Simulation summary

formula; symmetry; system; theory; remark; ionization potential [eV]
Pb₃Sn₂Se₂Te₃; R3m, #160; (112̄0)-oriented surface, t_film = 6.6 Å; r²SCAN; -; 4.6
PbZrF₆; -; (110) surface slab, ca. 9 Å thick; HSE; -; 9.6
Ca₂BN₂F; Pnma, #62; (001)-oriented surface, t_film = 5.0 Å; r²SCAN; -; 3.6
CsThS₂F; P2₁/m, #11; (010)-oriented surface, t_film = 4.2 Å; v2-sregTM; -; 4.9
Li3CuCl4; R3m; (11-20) surface, 5.7 Å film; HSE; -; 6.4
TeSe₂; C2, #5; two-dimensional (2D) nanosheet, layer number N = 1; DFT-LDA; -; 5.7
Cs4PtO4; I4/m; (100) surface, 8.5 Å film; TM; -; 1.8
KAsF₆; C2/m, #12; (010)-oriented surface, t_film = 11.5 Å; GGA-PBEsol; -; 9.5
KSnH; P2₁/m, #11; (010)-oriented surface, t_film = 13.7 Å; r²SCAN+SOC; -; 2.9
ZrO₂; C2/m, #12; (010)-oriented surface, t_film = 16.3 Å; r²SCAN+D3(BJ)-ATM; -; 6.7
double perovskite Cs₂AgAuCl₆; I4/mmm, #139; (100)-oriented surface, t_film = 14.4 Å; GGA-PBEsol; -; 6.1
Ba2CdBi2; Cmc21; (100) surface, 7.5 Å film; r²SCAN+rVV10; -; 3.6
BaZnTiSe4; P4/nbm; (100) surface, 4.1 Å film; HSE; -; 6.1
RaTe; Fm-3m; (110) surface, 12.6 Å film; HSE; -; 4.2
Mo₂SSe₂Te; -; two-dimensional (2D) nanosheet; HSE; doubtful; 5.7
CaBiO₂I; Cmcm, #63; (110)-oriented surface, t_film = 15.7 Å; r²SCAN+rVV10; -; 5.4